Simulation summary

Ba3Tm2O6 (space group C2/m) by HSE06 hybrid DFT (remark: 4f levels left out) => calculated minimum vertical gap between the valence and conduction bands 4.03 eV
Sb2SiO5 (space group Cmc21) by r²SCAN+D4 => heat of formation -2.00 eV/atom
Ag(AsF6)F (space group Imma) by r2SCAN meta-GGA => stabilization energy of the best altermagnetic state over the best non-altermagnetic state 0.0 meV per magnetic atom, average altermagnetic (AM) splitting of opposite-spin bands 0.013 eV, maximal altermagnetic spin-splitting energy 0.13 eV
ThCo3Cu2 (space group Amm2) by r2SCAN meta-GGA => ρ_calc 10.16 g/cm³, energy relative to the most stable decomposition products 21 meV per atom, cohesive energy of the solid 4.73 eV/atom, N(EF) 0.72 per eV per atom
K2C2O5 (space group Pmc21) by r2SCAN meta-GGA => calculated minimum vertical gap between the valence and conduction bands 5.59 eV
TlBiCdTe3 (space group P63mc) by r²SCAN+rVV10 => heat of formation -0.37 eV/atom
Cs3Mn4Co4As7 (space group P4/mmm) by r2SCAN meta-GGA => cell volume per atom 22.7 Å³ per atom
Y2ZrO5 (space group Cmc21) by HSE06 hybrid DFT => calculated minimum vertical gap between the valence and conduction bands 6.16 eV